First-principles data

## La2Rh (P-3m1)
vdW-DF results
formation energy per atom: -0.60 eV/atom

## Ga6PAs3Sb2 (P3m1)
DFT (PBEsol) results
formation energy per atom: -0.21 eV/atom

## ScInPbCl6 (P312)
DFT (PBEsol) results
formation energy per atom: -1.55 eV/atom

## YMgLa2 (Fm-3m)
MACE-MPA-0 (machine-learned potential) results
formation energy per atom: 0.01 eV/atom

## Ag2SiTeO6 (R3)
DFT-LDA results
remark: doubtful: it includes the strain energy of another functional's geometry
formation energy per atom: -1.48 eV/atom

## TiRuCN (P-3m1)
HSE06 hybrid DFT results
remark: doubtful: it includes the strain energy of another functional's geometry
formation energy per atom: -0.16 eV/atom

## MgBi2F8 (C2/m)
r2SCAN meta-GGA results
formation energy per atom: -2.92 eV/atom

## Ba2ZnIn (Fm-3m)
DFT (PBEsol) results
formation energy per atom: -0.28 eV/atom

## LaMg4Ge3 (P4/mmm)
SCAN results
remark: doubtful: it includes the strain energy of another functional's geometry
formation energy per atom: -0.47 eV/atom

## LiAgZn2 (Fm-3m)
HSE06 hybrid DFT results
formation energy per atom: -0.17 eV/atom

## CdZn6Te7 (R3m)
r2SCAN meta-GGA results
formation energy per atom: -0.55 eV/atom

## Sr4GeS5 (I4)
HSE06 hybrid DFT results
formation energy per atom: -1.88 eV/atom

## Sn2Ge3SeTe4 (Imm2)
DFT-LDA results
remark: doubtful: it includes the strain energy of another functional's geometry
formation energy per atom: -0.15 eV/atom

## CsKOsO4 (I-4)
SCAN+rVV10 results
formation energy per atom: -1.47 eV/atom

## Mg4CdZnO6 (C2/m)
optB86b-vdW results
remark: doubtful: it includes the strain energy of another functional's geometry
formation energy per atom: -2.39 eV/atom

## Ta4AlGe (I422)
vdW-DF2 results
formation energy per atom: -0.15 eV/atom

## CaZnO2 (I41/amd)
DFT-LDA results
remark: doubtful: it includes the strain energy of another functional's geometry
formation energy per atom: -2.37 eV/atom

## Zr2Ru3In (P4/mmm)
r2SCAN+rVV10 results
formation energy per atom: -0.56 eV/atom

## PdZn2 (P-3m1)
PET-OMat-S (machine-learned potential) results
formation energy per atom: -0.28 eV/atom

## Ta2W2MoN5 (P3m1)
r2SCAN meta-GGA results
formation energy per atom: -0.66 eV/atom

## Ag2ZnSiS2TeSe (Cm)
HSE06 hybrid DFT results
formation energy per atom: -0.44 eV/atom

## CaIrNiP2 (I-4m2)
MACE-MPA-0 (machine-learned potential) results
formation energy per atom: -0.77 eV/atom

## BaIrNiCu (R3m)
r2SCAN+rVV10 results
formation energy per atom: -0.09 eV/atom

## ScAt3 (Cmcm)
PET-MAD-S 1.6+D3(BJ) (machine-learned potential) results
remark: doubtful: it relaxed to a cell whose proportions differ from the given one's by over 8%
formation energy per atom: -1.21 eV/atom